Computed values

| formula | symmetry | case | theory | remark | result |
|---|---|---|---|---|---|
| a-In–Ga–Zn–O with cation ratio In:Ga:Zn = 4:1:1 | - | O atom (bonded to 4 In; 2.84 Å from the defect) at interstitial H (charge +1; as a hydroxyl; nearest metals Zn at 2.4 Å, Ga at 2.5 Å, In at 2.6 Å, In at 2.8 Å and In at 2.9 Å) | r2SCAN | such values missed their lab check; a learned potential made the glass | quadrupole coupling C_Q of ¹⁷O -1.08 MHz; field-gradient asymmetry η 0.46 |
| single Ag adatom at an A step (with a square microfacet) of Hf(0001) | - | - | RPBE | the same calculation in r2SCAN+rVV10 missed its lab check on metal adatoms; the program warned about an electronic state; the slab's magnetism may be an artefact | adsorption energy at the step's foot, from the free atom (negative if bound) -2.850 eV |
| polar o-phase (Pca21) HfO2 (001) film with 3 layers of metal ions and vacuum on both sides | - | polar axis: c, supercell: 1×2, negative-to-positive face transfer: 1 O²⁻ per 52 Å² | r2SCAN on r2SCAN+rVV10 geometries | not checked against measurements; the bare film is only metastable; it may have no barrier to the lower form; only metastable | energy change from the bare film (per pair of charges put on the faces, negative if favorable) -2.145 eV |
| product complex of the gas-phase protolysis Sc(Me-amd)3 + H2O2 → Sc(Me-amd)2(OOH) + HMe-amd | - | singlet; HMe-amd: N,N'-dimethylacetamidine, Me-amd: N,N'-dimethylacetamidinate | ωB97X-D3(BJ) | - | Sc-N distance (bond that the reaction breaks) 2.27 Å; Sc-N Mayer bond order (bond that the reaction breaks) 0.39; H-O distance (bond that the reaction breaks) 1.77 Å; H-O Mayer bond order (bond that the reaction breaks) 0.11; Sc-O distance (bond that the reaction forms) 2.05 Å; Sc-O Mayer bond order (bond that the reaction forms) 1.02 |
| otherwise clean Si(001)-2×1 with one Ge atom at the nearest like top-layer site not bonded to the site | - | reaction SiH2Cl* → SiHCl* + H* (decomposition of an adsorbed fragment; the group's H moves to a surface Si atom that is three or more bonds from its site, and its Si atom bonds to a surface Ge atom that is two bonds from its site) at the two atoms of one dimer (Si-SiH2Cl and Si-Cl), 2.36 nm² surface cell | HSE06-D3(BJ)//r2SCAN+rVV10 | r2SCAN+rVV10 missed its lab check on barriers; a bare dimer is flat rather than buckled in some state; a spin crossing wasn't calculated; a structure isn't fully relaxed; the reference surface relaxed to a lower form | activation barrier 1.13 eV |
| hydroxylated α-Al2O3(0001), with 15.3 bridging OH per nm², then modified (added HCl: 0.7 per nm²) | - | recoil ejection of Cl from the surface, kick along the outward normal to the Cl atom, which has no covalent bonds to the surface and is outermost, 1.37 nm² cell at 0 K | r2SCAN molecular dynamics | not checked against measurements | outward kinetic energy left to the Cl once it has escaped (estimated after a recoil of 6.084 eV) 0.29 eV; outward kinetic energy left to the Cl once it has escaped (estimated after a recoil of 8.034 eV) 2.27 eV |
| *H2O → *OH + *H on PF3*-precovered Ir(111), 2.9 PF3* nm⁻² | - | surface cell area 1.03 nm² | harmonic transition-state theory on optB88-vdW//rev-vdW-DF2 | the same calculation in rev-vdW-DF2 missed its lab check on clean surfaces' barriers; any barrier to entering the layer is left out | log10 of the reaction probability per collision from the gas (300 °C, if the layer doesn't block it) -4.7 |
| hydroxylated monoclinic ZrO2(-111) with 4.5 bridging OH/nm² | - | reaction O-H* + (O)2Zr(NMe2)2* → (O)3Zr(NMe2)* + HNMe2 (later ligand exchange; following O-H* + Zr(NMe2)4 → O-Zr(NMe2)3* + HNMe2 and then O-H* + O-Zr(NMe2)3* → (O)2Zr(NMe2)2* + HNMe2; the grafted Zr is bonded to four O of the surface), 1.33 nm² surface cell | r2SCAN+rVV10 | this method missed its lab check on barriers; may be largely strain; the path ends above the lowest product, and the step's own rise may be far lower | overall barrier (largest rise from any state to a later one, desorption included) 1.79 eV |
| the gas-phase protolysis Rh(CH3O)2F4 + CH3OH → Rh(CH3O)3F3 + HF | - | - | r2SCAN-D4//ωB97X-D3(BJ) | the same calculation in ωB97M-V missed its lab check on transition metals' reaction enthalpies | reaction enthalpy at 298 K -36.8 kJ/mol |
| 2H-MoS2:Br (P63/mmc, [Br] = 7.7×10²⁰ cm⁻³, 2.08% of S sites) | - | bulk, supercell with neutral dopants, fixed undoped r2SCAN+rVV10 lattice, Wyckoff site symmetry 3m, spin-orbit coupling omitted | r2SCAN on r2SCAN+rVV10 geometries | not checked against measurements; another form is close in energy, and other methods may prefer it; its carriers are neither clearly free nor bound | share of the conduction band edge on Br 1.8 %; spin splitting of the conduction band edge (minority minus majority) 0.045 eV |
| Co | Fm-3m | Re on Co's site | PBEsol | the same calculation in RPBE missed its lab check | isotropic principal value of the elastic dipole (positive if it expands the crystal) 2.8 eV |
| clean TiN(100) | - | C atom (in C9H24N3Zr; bonded to 2 H, N and C; C-N 1.47 Å, C-C 1.52 Å) of the adsorbed product of the step Zr(NEtMe)4 → Zr(NEtMe)3* + NEtMe*, areal coverage of 0.86 per square nanometer | r2SCAN on r2SCAN+rVV10 geometries | the product may have lower forms | Bader charge of C (ground state) 0.34 e |
| C | Fd-3m | N on C's site next to a vacancy of C, net spin 2 μB at charge -1 and 1 μB at charge -2 | DD-r2SCAN | - | mass-weighted displacement ΔQ between the charge states (-1/-2) 0.36 amu^½ Å; largest displacement of an atom between the charge states (-1/-2) 0.04 Å |
| combined attack of HF and H3O⁺ on a Si(GeH3)3-GeH3 cluster representing SiGe with Si–Ge bond rupture in aqueous medium | - | 3 additional explicit water molecules, 1 M preassociated etchant, direct pathway without adduct formation | PBE0-D3(BJ)/SMD//B3LYP-D4 | this method missed its lab check; the change with temperature is unreliable; ωB97M-V's barriers for Ge and SiGe are far above those from measured etch rates | log10 of the Eyring rate per bond in s⁻¹ (80 °C, 1 mol/L of preassociated etchant) -11.5 |
| amorphous In-Zn oxide (In:Zn = 1:2) | - | O atom (bonded to 2 In and 3 Zn; 3.57 Å from the defect) at interstitial H (charge -1; as a hydroxyl; nearest metals Zn at 2.4 Å, Zn at 2.4 Å, Zn at 2.4 Å, Zn at 2.4 Å and In at 2.5 Å) | LAK on r2SCAN geometries | such values missed their lab check; a learned potential made the glass; it may ionize in a larger cell; metals trap two of the electrons, and in HSE06 such forms are almost never as stable as charge +1 | quadrupole coupling C_Q of ¹⁷O 2.68 MHz |
| a-In-Zn-O (cation ratio In:Zn = 1:1) | - | O atom (neighbours In at 2.06 Å (which has 5 O), In at 2.08 Å (5 O), In at 2.17 Å (4 O); 2.54 Å from the defect) at interstitial H (charge -1; as H on metal; nearest metals In at 1.9 Å, Zn at 2.0 Å, In at 2.2 Å, In at 3.0 Å and In at 3.4 Å) | r2SCAN | such values missed their lab check; a learned potential made the glass; usually not the lowest form at this charge; includes a lasting rearrangement of the glass | quadrupole coupling C_Q of ¹⁷O 5.20 MHz; field-gradient asymmetry η 0.62 |